When Fe on Ni's site in Ni2Al3 (P-3m1) (rich limits set by the pure elements or spontaneous vacancies, ignoring other compounds) is calculated with RPBE on r2SCAN geometries (remark: not checked against measurements), the solution energy (Ni-rich, Fe from bulk Fe) is 1.15 eV and the solution energy (Al-rich, Fe from bulk Fe) is -0.34 eV. We ran r2SCAN+rVV10 on the band of the rock of CH3 bonded to C (mixed with the symmetric N-C stretch of CH bonded to two C and N; the 5th highest in wavenumber of 8 such; one mode per cell) at the reacting site after the step SiH3(NiPr2) → SiH3* + NiPr2* on clean Mo(110) (slab model with a cell area of 1.1 nm²) (remark: not checked against measurements; the product may have lower forms) and found that its infrared intensity (per cell, field normal to the surface) is 1.7 km/mol.